amorphous SiO$_{2}$ with a surface OH density of 4.1 nm⁻², band of the bend of OH bonded to Si (mixed with the motion of the slab's own bonds; the lower in wavenumber of 2 such; one mode per cell) at the reacting site before the step O-H* + SiHCl3 → O-SiHCl2* + HCl, in-plane cell area of 1.5 nm² by r2SCAN+rVV10 (remark: such values missed their lab check in r2SCAN+rVV10; one small patch, and a learned potential made the glass; less sure, as it couples to atoms that were held) => harmonic wavenumber 830 cm-1